DFT results

[r²SCAN] NaUVO6 (P21/c): VB1–VB2 splitting = 0.00 eV
[r²SCAN+rVV10] C11H11FO2 (P21): VB1–VB2 splitting = 0.00 eV
[r²SCAN] Ca3SnSi2O9 (P21/c): VB1–VB2 splitting = 0.00 eV
[r²SCAN+rVV10] wurtzite GaSb (P63mc): VB1–VB2 splitting = 0.00 eV
[r²SCAN] PbGa2S4 (Fddd): VB1–VB2 splitting = 0.00 eV
[r²SCAN] K2Ag2GeS4 (Fddd): VB1–VB2 splitting = 0.13 eV
[r²SCAN+rVV10] Cs10O3Br4 (I4/mmm): VB1–VB2 splitting = 0.00 eV
[r²SCAN+rVV10] RbYTe2 (P63/mmc): VB1–VB2 splitting = 0.00 eV
[r²SCAN+rVV10] C10H16Cl6 (C2/c): VB1–VB2 splitting = 0.00 eV
[r²SCAN+rVV10] HgAsF6Br (P1): VB1–VB2 splitting = 0.41 eV
[r²SCAN] yttrium zinc indium sulfide (YZnInS3) (Cmcm): VB1–VB2 splitting = 0.83 eV
[r²SCAN+rVV10] Rb3Sb2Br9 (P-3m1): VB1–VB2 splitting = 1.32 eV
[r²SCAN] PbUSiO6·H2O (P21/c): VB1–VB2 splitting = 0.00 eV
[r²SCAN+rVV10] Cs5AtBr4 (Immm): VB1–VB2 splitting = 0.00 eV
[r²SCAN+rVV10] calcium tin telluride (CaSn2Te3) (Immm): VB1–VB2 splitting = 1.29 eV
[r²SCAN] Y2Ba3O5F2 (I4/mmm): VB1–VB2 splitting = 0.00 eV
[r²SCAN+rVV10] thallium cadmium selenide (Tl2CdSe4) (I-4): VB1–VB2 splitting = 0.00 eV
[r²SCAN+rVV10] strontium lanthanum gold selenide (SrLaAuSe3) (Cmcm): VB1–VB2 splitting = 0.00 eV
[r²SCAN+rVV10] Tl3OAt (P63/mmc): VB1–VB2 splitting = 0.60 eV
[r²SCAN+rVV10] C11H18BNO5 (P21): VB1–VB2 splitting = 0.00 eV
[r²SCAN] cesium thulium molybdenum oxide (CsTmMo2O8) (P-3m1): VB1–VB2 splitting = 0.00 eV
[r²SCAN] Ca2GeP2 (Cmc21): VB1–VB2 splitting = 0.70 eV
[r²SCAN] aluminum tin tantalum oxide (AlSnTaO6) (P-31c): VB1–VB2 splitting = 0.04 eV
[r²SCAN+rVV10] yttrium tin selenide (Y2SnSe4) (C2/m): VB1–VB2 splitting = 1.05 eV
[r²SCAN] strontium phosphide (SrP2) (P21/c): VB1–VB2 splitting = 0.21 eV
[r²SCAN+rVV10] thallium terbium dysprosium selenide (Tl2TbDySe4) (P2/m): VB1–VB2 splitting = 0.98 eV
[r²SCAN] calcium hafnium oxide (CaHfO3) (R-3c): VB1–VB2 splitting = 0.22 eV
[r²SCAN+rVV10] Cs2SrZnCl6 (Fm-3m): VB1–VB2 splitting = 0.00 eV
[r²SCAN+rVV10] C14H14O2S2 (P-1): VB1–VB2 splitting = 0.39 eV
[r²SCAN+rVV10] Hg3Te2IBr (C2/m): VB1–VB2 splitting = 0.06 eV
[r²SCAN] intermetallic ThPtSn (F-43m): VB1–VB2 splitting = 0.00 eV
[r²SCAN+rVV10] Nb2Cs3AsSe11 (Cc): VB1–VB2 splitting = 0.02 eV